DFT results

## MgTiF6 (space group R-3, rhombohedral)
DD-r2SCANH results
excess of the least direct gap over the band gap by DD-r2SCANH: 0.00 eV

## KAsP2O7 (space group C2/c, monoclinic)
r2SCAN meta-GGA results
net moment: 0.00 μB/atom

## elpasolite Cs2KCrF6
r2SCAN meta-GGA results
energy of formation: -3.17 eV/atom

## TlAlTe2 (space group I4/mcm)
r2SCAN+rVV10 results
shear modulus: 17 GPa
Young's modulus: 43 GPa

## ScGeTaN4 (space group P4_1, tetragonal)
r2SCAN meta-GGA results
density: 7.27 g/cm³
energy above competing phases: 111 meV/atom
cohesive energy: 6.05 eV/atom

## MgScTe2 (space group Pmma)
r2SCAN meta-GGA results
density: 5.14 g/cm³
energy above competing phases: 75 meV/atom
cohesive energy: 3.71 eV/atom
states at Fermi level: 0.42 per eV per atom

## OsB (space group P-6m2), no spin
r2SCAN meta-GGA results
energy of formation: -0.27 eV/atom

## Li4CuZnSi2 (space group I-42d, tetragonal)
r2SCAN, from the optical spectrum results
plasma energy of the free electrons: 5.39 eV

## RbCrVO3F3 (space group P3, trigonal)
HSE06 hybrid DFT results
remark: without scattering by spins
lattice thermal conductivity along a at 300 K by the Boltzmann equation in HSE06: 3.46 W/(m K)
lattice thermal conductivity along b at 300 K by the Boltzmann equation in HSE06: 3.46 W/(m K)
lattice thermal conductivity along c at 300 K by the Boltzmann equation in HSE06: 1.05 W/(m K)
mean lattice thermal conductivity with one isotope of each element at 300 K by the Boltzmann equation in HSE06: 2.66 W/(m K)
lattice thermal conductivity in its best direction at 300 K by the Boltzmann equation in HSE06: 3.46 W/(m K)

## Li4Al3NbO8 (space group P3m1)
r2SCAN meta-GGA results
energy of formation: -2.80 eV/atom

## La3Zn2N3 (space group I4/mmm, tetragonal)
r2SCAN, for the best-conducting or the mean polarisation results
remark: above a zero of ε1 at 1.03 eV that is too damped to count
energy of the lowest plasmon for the best-conducting or the mean polarisation: 12.43 eV

## Ag2GeS3 (space group Cmc2_1, orthorhombic)
r2SCAN meta-GGA results
net moment: 0.00 μB/atom